DFT results

Q: What does DFT-PBEsol give for neutral Vac_Zr in zirconium tantalum aluminum carbide (ZrTaAlC) (P-3m1) (32-atom cell, from the pure elements) (remark: doubtful: it includes the strain energy of another functional's geometry)?
A: The energy of formation is 5.99 eV.

Q: What does DFT-PBE give for a neutral Nb vacancy in TaNbAl6 (P4/mmm) (32-atom cell, from the pure elements)?
A: The energy of formation is 2.52 eV.

Task: estimate the vdW-DF2 result for neutral Vac_Ge (site 2 of 5) in SnSi4Ge5 (Cm) (30-atom cell, from the pure elements) (remark: doubtful: it includes the strain energy of another functional's geometry).
Answer: energy of formation 0.91 eV

Task: estimate the DFT-PBEsol result for neutral H_i in indium gallium aluminum selenide (InGaAl2Se6) (R3) (30-atom cell, from the pure elements) (remark: doubtful).
Answer: energy of formation 1.11 eV

Q: What does DFT-PBE give for neutral Vac_Sn in SnGeSi4 (P21) (24-atom cell, from the pure elements) (remark: doubtful: it includes the strain energy of another functional's geometry)?
A: The energy of formation is 2.96 eV.

Task: estimate the MACE-MPA-0 (machine-learned potential) result for a neutral Zn vacancy (site 3 of 3) in MgZn3O4 (Pm) (32-atom cell, from the pure elements).
Answer: energy of formation 4.31 eV

Q: What does PET-OMAD-S (machine-learned potential) give for neutral Vac_Ga in GaAlAsBi (R3m) (28-atom cell, from the pure elements)?
A: The energy of formation is 1.63 eV.

Q: What does DFT-PBE give for neutral Co_i in cobalt nickel silicide (CoNi2Si6) (Immm) (36-atom cell, from the pure elements) (remark: doubtful: it includes the strain energy of another functional's geometry)?
A: The energy of formation is 0.63 eV.